[EAM (force field)] monoclinic Au5Cu (P2/m): average volume per atom = 16.1 Å³/atom
[HSE06+D3(BJ)] trigonal GaTlSTe (P3m1), biaxially strained by +1% in the (0001) plane: calculated band gap = 0.00 eV
[r²SCAN+rVV10] Sr3LaSe4 (Cmmm): average DOS within approximately ±0.2 eV of the Fermi level = 0.289 states/eV per atom
[vdW-DF3-opt2] Zr6PdSe2 (P-62m), at 5 GPa: average volume per atom = 19.1 Å³/atom
[r²SCAN] orthorhombic ZrHf3O8 (Amm2), biaxially strained by +2% in the (001) plane: calculated direct band gap = 4.678 eV
[HSE] orthorhombic PtNb2Zr (Ama2): average DOS within approximately ±0.2 eV of the Fermi level = 0.415 states/eV per atom
[rev-vdW-DF2] monoclinic InGeS3 (C2/m): average volume per atom = 22.8 Å³/atom
[AM05] orthorhombic Sn2Cd2Sr3 (Immm): average DOS within approximately ±0.2 eV of the Fermi level = 0.507 states/eV per atom
[r²SCAN] trigonal Ru2PbBaO6 (P3m1): average DOS within approximately ±0.2 eV of the Fermi level = 0.688 states/eV per atom
[SevenNet-l3i5 (machine-learned potential)] rhombohedral V3Si2C2N3 (R3m): average volume per atom = 8.5 Å³/atom
[DD-RSH-CAM] orthorhombic BrI (Cmcm), Cmc21 symmetry before relaxation: calculated band gap = 1.82 eV
[r²SCAN] WInO4 (Cmmm), +1% uniaxial strain along [010]: calculated band gap = 0.00 eV